First-principles data

| Compound | Symmetry | Functional | Sc 3d projected DOS at the Fermi level (states/eV per Sc atom) | Mn 3d projected DOS at the Fermi level (states/eV per Mn atom) | B 2p projected DOS at the Fermi level (states/eV per B atom) |
|---|---|---|---|---|---|
| ScMn₂B₄ | #71 | r2SCAN meta-GGA | 0.29 | 0.60 | 0.098 |